Calculated properties

## gas-phase dissociation GaMe(NEt2)⁻ → GaMe + NEt2⁻
ωB97M-V//ωB97X-D3(BJ) results
remark: not checked against measurements
E$_{diss}$ at 0 K: 2.07 eV

## NH$_{3}$* → NH$_{2}$* + H* on Ni(111)
harmonic transition-state theory on rev-vdW-DF2 results
remark: this method missed its lab check on barriers
base-10 logarithm of the forward reaction rate constant in s⁻¹ at 200 °C: 0.5
base-10 logarithm of the forward reaction rate constant in s⁻¹ at 300 °C: 2.5
base-10 logarithm of the forward reaction rate constant in s⁻¹ at 400 °C: 4.0
lg(k$_{rev}$/s⁻¹) at 300 °C, site-normalised, unit coverages: 2.7
log10 of the reactive sticking probability at 300 °C: -4.8

## amorphous InGaZnO4 of low density (4.75 g/cm³), O atom (bonded to 1 In, 1 Ga and 1 Zn; 1.98 Å from the defect) at interstitial H (charge +1; as a hydroxyl; nearest metals In at 2.6 Å, In at 2.6 Å, In at 3.0 Å, Ga at 3.0 Å and Zn at 3.3 Å)
r2SCAN meta-GGA results
remark: such values missed their lab check; a learned potential made the glass
¹⁷O quadrupole coupling C_Q (eQV_zz/h): -4.75 MHz
asymmetry parameter of the nuclear quadrupole interaction: 0.77

## W at the Σ3 (111)[1-10] symmetric tilt grain boundary in fcc Cu, one solute atom per 0.66 nm²
r2SCAN meta-GGA results
remark: this method missed its lab check
solute binding energy at the most stable site relative to a substitutional site in bulk Cu, negative if bound: -0.03 eV

## Cu$_{3}$Al [Pmmn], Cu_Al–V_Al defect complex, with the a axis shorter than b
r2SCAN meta-GGA results
remark: this method missed its lab check on diffusion in compounds; its lowest form is Cu vacancy plus 2 × Cu on Al's site; a lower path may exist
c-axis migration barrier: 1.07 eV
Q∥c (formation plus migration), stoichiometric crystal at 300 °C: 2.73 eV
migration energy along c, referenced to the lowest-energy metastable state on the migration path: 0.89 eV
activated-state energy for defect transport in the c direction, measured from the unreconstructed structure: 0.89 eV

## reaction BF(OH$_{2}$)(g) + e⁻ → B(OH$_{2}$)(g) + F⁻(g)
PBE0-D3(BJ)//ωB97X-D3(BJ) results
remark: not checked against measurements; the neutral has a lower form
thermochemical threshold at 0 K: 4.16 eV

## the gas-phase dissociation InMe2(nPr)⁺ → InMe(nPr) + CH3⁺
ωB97M-V//ωB97X-D3(BJ) results
remark: not checked against measurements
E$_{diss}$ at 0 K: 4.91 eV

## transition state of the gas-phase reaction Hf(CH3O)(MeCp)2(CH3) + B(OH)(OSiH3)2 → Hf(OB(OSiH3)2)(MeCp)2(CH3) + CH3OH, singlet path; second reactant: a molecular model of boron's hydroxyl; surface modeled: silica
ωB97X-D3(BJ) results
r(Hf–O) for the bond being broken: 2.15 angstrom
MBO of the breaking Hf–O bond: 0.64
r(H–O) for the bond being broken: 1.11 angstrom
MBO of the breaking H–O bond: 0.54
r(Hf–O) for the bond being formed: 2.44 angstrom
BO_Mayer(Hf–O) of the forming bond: 0.34